We ran HSE06 hybrid DFT on Fe at the Co position (FeCo) in Co1 Ge1 Li2 S4 (space group Pc, #7) (1 in 4) and found that its theoretical widest DOS gap near the Fermi level E_F is 2.837 eV, its theoretical gap between the highest occupied and lowest unoccupied levels is 2.837 eV, its net spin magnetisation per cell is 13 Bohr magnetons and its largest on-site spin moment is 3.543 Bohr magnetons.
We ran HISS on a neutral C interstitial in Sc2Hf2N3 (space group P-1) (28-atom cell) and found that its DOS within ~0.4 eV of E_F is 0.229 states/eV per atom.